When GaPd₃Li₄ in #160 is calculated with DFT-r2SCAN, the magnetic moment per atom is 0.00 μB/atom.

We ran DFT-r2SCAN on ordered Sr₀.₂₅Ca₀.₇₅Ag in #25 and found that its magnetic moment per atom is 0.00 μB/atom.

When Ga₃In₂₈AsO₄₈ in #2 is calculated with DFT-r2SCAN, the magnetic moment per atom is 0.00 μB/atom.

When Ga₄Pd₆Ba in #187 is calculated with DFT-r2SCAN, the magnetic moment per atom is 0.00 μB/atom.